Calculated properties

At the r2SCAN level, the (110) surface of tetragonal ordered Sn0.25Ge0.5Si0.25 (I-42d) (outermost layer Ge, subsurface SnSi, from the bulk band edges) shows an ionization energy of 4.7 eV.
According to r2SCAN, the (311) surface of cubic Ca19Ag8N7 (Fm-3m) (outermost layer Ca2Ag (out of Ca7Ag), subsurface N, N, Ag, 5 Ca (out of Ca7Ag) and 2 N) has an electron work function of 2.9 eV.